Within LDA on r²SCAN+rVV10 geometries, a vacuum-separated ZrO₂ (001) slab containing 6 cation layers and constructed from the monoclinic structure (space group P21/c) ((2×1) surface supercell, unpassivated, 1 Nb_Zr + 1 N_O per 54 Å², dopants in the subsurface (second) cation layer) (remark: not checked against measurements) is found to have a Nb solution energy with monoclinic NbON as source and monoclinic ZrO₂ as sink of 0.582 eV per Nb and a change in the vacuum level difference across the slab relative to the undoped slab (surface closer to the dopants minus surface farther away) of 0.14 eV.